First-principles data

compound & symmetry & theory & electron effective mass [m_e] \\
\hline
ZrPb$_{2}$S$_{5}$Se & #156 & HSE06+D3(BJ) & 0.46 \\
HgCd$_{3}$S$_{2}$Se$_{2}$ & #25 & HLE17 & 0.14 \\